{"formula": "polar orthorhombic HfO₂", "sg": "Pca2₁", "case": "Al_Hf–Hᵢ center, charge +1, spin 1/2, about C1 symmetry, nucleus: Hf with 7 O at 2.04 to 2.23 Å, 2.04 Å from the atom with the most spin", "xc": "r2SCAN on HSE06 geometries", "remark": "a lower, rearranged state exists; the electron may be partly the host's own", "site spin magnetisation (Voronoi-cell integration) [electrons]": -0.016}
{"formula": "low-cristobalite SiO₂(101) carrying 4.9 single (Q³) SiOH groups per 100 Å²", "case": "reaction O-WF4(OH)* + H2O → O-WF3(OH)2* + HF (co-reactant's ligand exchange; following O-H* + WF6 → O-WF5* + HF and then O-WF5* + H2O → O-WF4(OH)* + HF; the grafted W is bonded to one O of the surface), slab area 1.63 nm² per cell", "xc": "RPBE//r2SCAN+rVV10", "remark": "not checked against measurements", "reactant Ead (negative for exothermic adsorption) [eV]": -0.42, "E(separated products) − E(separated reactants) [eV]": 0.38, "energy of reaction ΔEr at the most favourable site studied (reactants and products both separated) [eV]": 0.35, "E(adsorbed products before desorption) − E(separated reactants) [eV]": 0.10, "ΔE_des (gaseous product) [eV]": 0.27}